r2SCAN gives Li2ZrP2 (P-3m1) a calculated band gap of 0.00 eV.

HSE06 gives GeSi2O6 (Fdd2) a calculated band gap of 6.94 eV.

GW (G0W0@r²SCAN) gives LiCaP (Pnma) (start: r²SCAN) a calculated band gap of 2.59 eV.

HSE06 predicts that Sr6Lu17AgO32 (Pm) has a calculated band gap of 4.54 eV.

HSE06 predicts that Cr3VO7(OH) (Pm) has a calculated band gap of 0.00 eV.

HSE06 gives CuMg2GaS4 (I-4) a calculated band gap of 3.02 eV.

DD-RSH-CAM with spin-orbit coupling gives half-Heusler HfIrSb a calculated band gap of 1.49 eV.

HSE06 predicts that Cs2As3 (Fmmm) has a calculated band gap of 0.91 eV.

HSE06 predicts that BaCuS2 (Cmce) has a calculated band gap of 1.36 eV.

HSE06 predicts that TlRe3Te4Cl2 (P-1) has a calculated band gap of 1.30 eV.

HSE06 predicts that CuAuI4 (P2/c) has a calculated band gap of 0.59 eV.

r²SCAN+U gives NiScO2 (R-3m) a calculated band gap of 1.86 eV.